DFT results

When CdHfSi2O7 (C2, #5) is calculated with optB86b-vdW, the mean electron mass is 0.50 m_e. When NaAg3HfTe4 (P-43m) (+0.8% uniaxial strain along [001]) is calculated with DFT-LDA, the calculated band gap is 1.5 eV. We ran r2SCAN+D3(BJ) on PtNb2S6 (C2/m) (+2.4% biaxial strain in the (001) plane) and found that its lattice constant a is 12.12 Å, its lattice constant b is 3.350 Å, its lattice constant c is 9.914 Å, its density is 5.286 g/cm³, its mean distance to the nearest neighbour is 2.402 Å and its shortest distance from Nb to its first shell of neighbours is 2.494 Å. When Hf4S6SeTe (P3m1, #156) is calculated with rev-vdW-DF2, the energy of formation is -1.6 eV/atom. When Na2MgCl2Br2 (Cmmm) is calculated with GGA-PBEsol (remark: doubtful), the hole mass (harmonic mean over directions) is 1.610 m_e. We ran GFN1-xTB (tight binding) on In4AlP4Sb (R3m, #160) (+1% uniaxial strain along [0001]) and found that its energy relative to the unstrained cell is 0.709 meV/atom and its uniaxial stress, positive in tension is 0.842 GPa. When Sr6Ca6SnSi5 (P-6) (-1.5% biaxial strain in the (0001) plane) is calculated with PBE0, the calculated band gap is 1.1 eV. We ran HSE06+D3 on Sb2Se2Te (R-3m, #166) (-2% uniaxial strain along [0001]) and found that its lattice constant a is 4.102 Å, its lattice constant c is 29.11 Å, its density is 6.214 g/cm³, its mean distance to the nearest neighbour is 2.857 Å, its shortest distance from Te to its first shell of neighbours is 3.122 Å and its longest distance from Te to its first shell of neighbours is 3.122 Å. Experiment gives unstrained Sb2Se2Te (tetradymite type, R-3m) a = 4.115 Å. When Al2Nb2C3 (C2/m, #12) is calculated with r²SCAN, the density of states within about 0.2 eV of the Fermi level is 0.324 states/eV per atom. We ran GGA-PBEsol on MnCo2Fe9 (P4/mmm) (remark: doubtful) and found that its energy of formation is 0.0 eV/atom. We ran GGA-PBEsol on HfCuGa (P-62m, #189) and found that its density of states within about 0.2 eV of the Fermi level is 0.290 states/eV per atom, its shear modulus (Hill average) is 82.06 GPa, its Young's modulus (Hill average) is 207.3 GPa, its elastic constant C11 is 246.8 GPa, its elastic constant C12 is 85.20 GPa and its elastic constant C13 is 109.9 GPa. When Ge2Si (I4/mmm, #139) (started as I4/mmm) is calculated with TM, the volume is 18 Å³/atom.